amorphous In-Ga-Zn oxide (In:Ga:Zn = 2:3:1), O atom (bonded to 1 In, 1 Ga and 1 Zn at 1.84 to 2.08 Å), defect-free, quenched sample 4 | r²SCAN with semicore states (remark: such values missed their lab check; a learned potential made the glass) | ¹⁷O QCC (C_Q) 3.77 MHz
a-In-Zn-O (cation ratio In:Zn = 2:1), O atom (bonded to 4 In at 2.07 to 2.30 Å), defect-free, quenched sample 3 | r²SCAN with semicore states (remark: such values missed their lab check; a learned potential made the glass) | ¹⁷O QCC (C_Q) -2.67 MHz
amorphous In-Ga oxide (In:Ga = 1:1), O atom (bonded to 1 In and 2 Ga; 2.78 Å from the defect) at an O vacancy holding one H (charge +1; as H on metal; the missing O was bonded to 3 In and 1 Ga; nearest metals Ga at 1.9 Å, In at 2.3 Å, In at 2.6 Å, In at 2.7 Å and Ga at 3.6 Å) | HSE06 on r²SCAN geometries (remark: such values missed their lab check; a learned potential made the glass) | ¹⁷O QCC (C_Q) 6.55 MHz
amorphous multicomponent oxide with In, Ga and Zn cations in a mole ratio of 2:1:3, O atom (bonded to 4 Zn; 2.91 Å from the defect) at an O vacancy (charge 0; the missing O was bonded to 1 In, 1 Ga and 2 Zn; nearest metals Zn at 1.6 Å, Zn at 1.6 Å, In at 2.0 Å, Ga at 2.3 Å and Zn at 3.3 Å) | HSE06 on r²SCAN geometries (remark: such values missed their lab check; a learned potential made the glass) | ¹⁷O QCC (C_Q) -2.30 MHz
a-Ga-Zn-O (cation ratio Ga:Zn = 5:1), O atom (neighbours Ga at 1.79 Å (which has 4 O), Ga at 1.91 Å (5 O), Ga at 2.01 Å (4 O); 2.52 Å from the defect) at interstitial H (charge -1; as H on metal; nearest metals Ga at 1.6 Å, Ga at 2.3 Å, Ga at 2.6 Å, Ga at 3.0 Å and Ga at 3.2 Å) | LAK on r²SCAN geometries (remark: such values missed their lab check; a learned potential made the glass; usually not the lowest form at this charge) | ¹⁷O QCC (C_Q) 5.20 MHz | EFG asymmetry parameter η 0.69
amorphous In-Ga-Zn oxide (In:Ga:Zn = 3:1:1), O atom (bonded to 2 In, 1 Ga and 1 Zn; 3.81 Å from the defect) at interstitial H (charge -1; as a hydroxyl; nearest metals Ga at 2.4 Å, In at 2.5 Å, In at 2.6 Å, Ga at 2.9 Å and In at 3.1 Å) | LAK on r²SCAN geometries (remark: such values missed their lab check; a learned potential made the glass; it may ionize in a larger cell; metals trap two of the electrons, and in HSE06 such forms are almost never as stable as charge +1; includes a lasting rearrangement of the glass) | ¹⁷O QCC (C_Q) -2.03 MHz
amorphous multicomponent oxide with In, Ga and Zn cations in a mole ratio of 1:4:1, O atom (of a hydroxyl; neighbours Ga at 2.08 Å (which has 6 O), In at 2.11 Å (5 O), In at 2.46 Å (5 O); H at 0.969 Å; 0.97 Å from the defect) at interstitial H (charge -1; as a hydroxyl; nearest metals In at 2.4 Å, Ga at 2.5 Å, Ga at 2.7 Å, In at 2.8 Å and In at 2.8 Å) | HSE06 on r²SCAN geometries (remark: such values missed their lab check; a learned potential made the glass; metals trap two of the electrons, and in HSE06 such forms are almost never as stable as charge +1; includes a lasting rearrangement of the glass) | ¹⁷O QCC (C_Q) -6.72 MHz | EFG asymmetry parameter η 0.67
a-Ga-Zn-O (cation ratio Ga:Zn = 1:1), O atom (bonded to 3 Ga; 1.87 Å from the defect) at interstitial H (charge -1; as a hydroxyl; nearest metals Zn at 2.2 Å, Zn at 2.5 Å, Ga at 2.7 Å, Ga at 2.8 Å and Ga at 3.0 Å) | LAK on r²SCAN geometries (remark: such values missed their lab check; a learned potential made the glass; metals trap two of the electrons; the sign means little, as η is near 1) | ¹⁷O QCC (C_Q) -4.39 MHz
a-In-Ga-O (cation ratio In:Ga = 2:1), O atom (bonded to 3 In and 1 Ga; 3.98 Å from the defect) at interstitial H (charge -1; as a hydroxyl; nearest metals Ga at 2.4 Å, In at 2.5 Å, In at 2.7 Å, In at 2.9 Å and In at 3.0 Å) | HSE06 on r²SCAN geometries (remark: such values missed their lab check; a learned potential made the glass; the structure isn't a minimum in HSE06; it may ionize in a larger cell; metals trap two of the electrons, and in HSE06 such forms are almost never as stable as charge +1) | ¹⁷O QCC (C_Q) -2.49 MHz
amorphous multicomponent oxide with In, Ga and Zn cations in a mole ratio of 3:2:1, O atom (bonded to 2 In and 1 Ga; 3.97 Å from the defect) at an O vacancy (charge +2; the missing O was bonded to 1 In, 1 Ga and 1 Zn; nearest metals In at 2.2 Å, Ga at 2.5 Å, Zn at 2.7 Å, Zn at 2.7 Å and In at 3.5 Å) | r²SCAN (remark: such values missed their lab check; a learned potential made the glass) | ¹⁷O QCC (C_Q) 3.85 MHz | EFG asymmetry parameter η 0.28
amorphous InGaZnO4 (cooled at 270 K/ps), O atom (bonded to 2 In and 2 Zn; 2.72 Å from the defect) at an O vacancy with one H 4.0 Å away (charge +1; as H on metal; the missing O was bonded to 1 In and 2 Zn; the metals nearest to the vacant site are Zn at 1.8 Å, In at 2.2 Å, Zn at 2.3 Å, In at 2.8 Å and Ga at 3.1 Å) | r²SCAN (remark: such values missed their lab check; a learned potential made the glass; includes a lasting rearrangement of the glass; the sign means little, as η is near 1) | ¹⁷O QCC (C_Q) -2.27 MHz | EFG asymmetry parameter η 0.93
a-Ga-Zn-O (cation ratio Ga:Zn = 1:5), O atom (bonded to 1 Ga and 3 Zn; 3.23 Å from the defect) at an O vacancy holding two H (charge 0; as two H on metals; the missing O was bonded to 1 Ga and 3 Zn; nearest metals Ga at 1.8 Å, Zn at 2.0 Å, Zn at 2.7 Å, Zn at 2.8 Å and Zn at 3.1 Å) | HSE06 on r²SCAN geometries (remark: such values missed their lab check; a learned potential made the glass) | ¹⁷O QCC (C_Q) 3.58 MHz
amorphous In-Ga oxide (In:Ga = 1:5), O atom (bonded to 1 In and 2 Ga; 2.80 Å from the defect) at interstitial H (charge -1; as a hydroxyl; nearest metals Ga at 2.2 Å, Ga at 2.3 Å, Ga at 2.3 Å, Ga at 2.6 Å and Ga at 2.7 Å) | LAK on r²SCAN geometries (remark: such values missed their lab check; a learned potential made the glass; metals trap two of the electrons, and in HSE06 such forms are almost never as stable as charge +1; includes a lasting rearrangement of the glass) | ¹⁷O QCC (C_Q) 3.13 MHz
amorphous multicomponent oxide with In, Ga and Zn cations in a mole ratio of 10:1:1, O atom (bonded to 3 In and 1 Zn; 3.85 Å from the defect) at an O vacancy (charge 0; the missing O was bonded to 3 In and 1 Zn; nearest metals In at 2.1 Å, In at 2.1 Å, Zn at 2.6 Å, In at 2.9 Å and Zn at 3.7 Å) | r²SCAN (remark: such values missed their lab check; a learned potential made the glass) | ¹⁷O QCC (C_Q) 3.31 MHz | EFG asymmetry parameter η 0.65
amorphous In-Ga oxide (In:Ga = 1:2), O atom (bonded to 3 Ga; 2.92 Å from the defect) at interstitial H (charge +1; as a hydroxyl; nearest metals Ga at 2.6 Å, Ga at 2.6 Å, Ga at 2.7 Å, Ga at 3.1 Å and In at 3.3 Å) | HSE06 on r²SCAN geometries (remark: such values missed their lab check; a learned potential made the glass; includes a lasting rearrangement of the glass) | ¹⁷O QCC (C_Q) 5.49 MHz
amorphous multicomponent oxide with In, Ga and Zn cations in a mole ratio of 5:1:6, O atom (bonded to 2 In and 2 Zn; 3.33 Å from the defect) (the lower in coupling of 2 such) at an O vacancy (charge +2; the missing O was bonded to 2 In and 2 Zn; nearest metals In at 2.2 Å, Zn at 2.5 Å, Zn at 2.5 Å, Zn at 2.9 Å and Zn at 3.2 Å) | HSE06 on r²SCAN geometries (remark: such values missed their lab check; a learned potential made the glass; includes a lasting rearrangement of the glass) | ¹⁷O QCC (C_Q) -2.54 MHz
a-Ga-Zn-O (cation ratio Ga:Zn = 1:2), O atom (bonded to 1 Ga and 3 Zn; 3.09 Å from the defect) at an O vacancy holding two H (charge 0; as two H on metals; the missing O was bonded to 1 Ga and 3 Zn; nearest metals Ga at 1.7 Å, Zn at 2.2 Å, Zn at 2.4 Å, Zn at 2.5 Å and Zn at 3.3 Å) | HSE06 on r²SCAN geometries (remark: such values missed their lab check; a learned potential made the glass; includes a lasting rearrangement of the glass) | ¹⁷O QCC (C_Q) -2.32 MHz
Ga2O3 (amorphous), O atom (neighbours Ga at 1.88 Å (which has 5 O), Ga at 1.89 Å (4 O), Ga at 1.95 Å (4 O); 2.91 Å from the defect) at an O vacancy (charge 0; the missing O was bonded to 3 Ga; nearest metals Ga at 2.1 Å, Ga at 2.1 Å, Ga at 2.3 Å, Ga at 3.0 Å and Ga at 3.2 Å) | r²SCAN (remark: such values missed their lab check; a learned potential made the glass) | ¹⁷O QCC (C_Q) 4.51 MHz | EFG asymmetry parameter η 0.45
a-In-Zn-O (cation ratio In:Zn = 1:1), O atom (bonded to 3 In and 1 Zn; 3.70 Å from the defect) at an O vacancy (charge +2; the missing O was bonded to 1 In and 2 Zn; nearest metals Zn at 2.1 Å, Zn at 2.1 Å, In at 2.5 Å, In at 3.4 Å and Zn at 3.5 Å) | LAK on r²SCAN geometries (remark: such values missed their lab check; a learned potential made the glass) | ¹⁷O QCC (C_Q) 3.02 MHz
a-In-Zn-O (cation ratio In:Zn = 1:2), O atom (bonded to 2 In and 2 Zn; 3.64 Å from the defect) at an O vacancy (charge +2; the missing O was bonded to 2 In and 2 Zn; nearest metals In at 2.2 Å, Zn at 2.2 Å, In at 2.3 Å, Zn at 2.8 Å and Zn at 3.4 Å) | r²SCAN (remark: such values missed their lab check; a learned potential made the glass) | ¹⁷O QCC (C_Q) 2.18 MHz | EFG asymmetry parameter η 0.70
amorphous multicomponent oxide with In, Ga and Zn cations in a mole ratio of 4:1:1, O atom (bonded to 4 In; to 3 In without the defect; 3.73 Å from the defect) at interstitial H (charge -1; as a hydroxyl; nearest metals In at 2.6 Å, In at 2.6 Å, In at 2.7 Å, Ga at 3.1 Å and In at 3.1 Å) | r²SCAN (remark: such values missed their lab check; a learned potential made the glass; metals trap two of the electrons, and in HSE06 such forms are almost never as stable as charge +1; includes a lasting rearrangement of the glass) | ¹⁷O QCC (C_Q) 2.65 MHz | EFG asymmetry parameter η 0.38
a-In-Zn-O (cation ratio In:Zn = 5:1), O atom (bonded to 2 In and 2 Zn at 1.93 to 2.26 Å), defect-free, quenched sample 7 | r²SCAN with semicore states (remark: such values missed their lab check; a learned potential made the glass) | ¹⁷O QCC (C_Q) -1.63 MHz
amorphous In-Ga-Zn oxide (In:Ga:Zn = 1:1:2), O atom (bonded to 2 Ga and 1 Zn; 3.43 Å from the defect) at an O vacancy (charge +2; the missing O was bonded to 2 Ga and 1 Zn; nearest metals Zn at 2.6 Å, Ga at 2.9 Å, Ga at 3.0 Å, Zn at 3.1 Å and Zn at 3.2 Å) | HSE06 on r²SCAN geometries (remark: such values missed their lab check; a learned potential made the glass; includes a lasting rearrangement of the glass) | ¹⁷O QCC (C_Q) 6.51 MHz
amorphous In-Ga-Zn oxide (In:Ga:Zn = 1:2:1), O atom (neighbours Ga at 1.86 Å (which has 4 O), Zn at 1.96 Å (4 O), Ga at 2.02 Å (5 O), In at 2.46 Å (5 O); 2.75 Å from the defect) at an O vacancy holding one H (charge -1; as H on metal; the missing O was bonded to 1 In and 2 Ga; nearest metals Ga at 1.9 Å, In at 2.0 Å, Ga at 2.5 Å, Zn at 2.7 Å and In at 3.1 Å) | LAK on r²SCAN geometries (remark: such values missed their lab check; a learned potential made the glass; metals trap two of the electrons, and in HSE06 such forms are almost never as stable as charge +1; includes a lasting rearrangement of the glass) | ¹⁷O QCC (C_Q) 2.42 MHz | EFG asymmetry parameter η 0.63
amorphous Ga-Zn oxide (Ga:Zn = 2:1), O atom (bonded to 3 Ga; 2.71 Å from the defect) at an O vacancy (charge 0; the missing O was bonded to 2 Ga and 1 Zn; nearest metals Ga at 1.4 Å, Ga at 1.7 Å, Zn at 2.3 Å, Ga at 3.1 Å and Ga at 3.1 Å) | LAK on r²SCAN geometries (remark: such values missed their lab check; a learned potential made the glass) | ¹⁷O QCC (C_Q) 4.27 MHz
amorphous multicomponent oxide with In, Ga and Zn cations in a mole ratio of 2:1:1, O atom (bonded to 1 In, 1 Ga and 1 Zn; 2.83 Å from the defect) at an O vacancy holding one H (charge -1; as H on metal; the missing O was bonded to 1 In, 1 Ga and 1 Zn; nearest metals Zn at 1.5 Å, Ga at 1.8 Å, In at 2.0 Å, Ga at 2.7 Å and Zn at 3.5 Å) | HSE06 on r²SCAN geometries (remark: such values missed their lab check; a learned potential made the glass; the structure isn't a minimum in HSE06; it may ionize in a larger cell; metals trap two of the electrons, and in HSE06 such forms are almost never as stable as charge +1) | ¹⁷O QCC (C_Q) 4.46 MHz